We ran r2SCAN meta-GGA on Re on Ta's site in B-Ta2O5 (space group C2/c) (remark: the spin is unsure) and found that its local moment on the Re atom (charge +1, in its PAW sphere) is 0.74 μB, its local moment on the Re atom (charge 0, in its PAW sphere) is 1.50 μB, its local moment on the Re atom (charge -1, in its PAW sphere) is 2.29 μB, its local moment on the Re atom (charge -2, in its PAW sphere) is 1.65 μB and its local moment on the Re atom (charge -3, in its PAW sphere) is 0.93 μB.